First-principles data

compound; system; theory; remark; initial-state contribution to the O 1s binding energy shift from the average over O atoms in the defect-free film [eV]; initial-state O 1s core-level shift (CLS) from the same atom's binding energy in the pristine structure [eV]
amorphous InGaZnO4 cooled from the melt at 270 K/ps; "O atom (bonded to 2 In, 1 Ga and 1 Zn; 2.87 Å from the defect) at an O vacancy holding one H (charge +1; as H on metal; the missing O was bonded to 2 In and 2 Zn; nearest metals In at 1.9 Å, In at 2.4 Å, Zn at 2.8 Å, Zn at 2.8 Å and Zn at 3.0 Å)"; r²SCAN; "not checked against measurements; a learned potential made the glass; without the cell's charged background, about 0.2 eV higher per unit of positive charge; with the core hole its sign may differ"; 0.11; 0.35